HfTi4V2N7 (R3m) by SevenNet-l3i5 (machine-learned potential) => E_form -1.55 eV atom⁻¹
SrTlNiF6 (P-31c) by PBE+U => E_form -2.81 eV atom⁻¹
Ta2Nb3P5 (R-3m) by r2SCAN => E_form -0.62 eV atom⁻¹
CaHgF3 (R3c) by PET-MAD-S 1.6 (machine-learned potential) => E_form -2.82 eV atom⁻¹
CdCrSeTe (R3m) by PBEsol => E_form -0.10 eV atom⁻¹
farringtonite-type Co3P2O8 by PBE+U => E_form -2.18 eV atom⁻¹
HfS2 (hafnium disulphide) (P6_3mc) by PBE+D3(BJ) => E_form -1.69 eV atom⁻¹
Nb3ZrN4 (Pm-3m) by MACE-MPA-0 (machine-learned potential) => E_form -1.13 eV atom⁻¹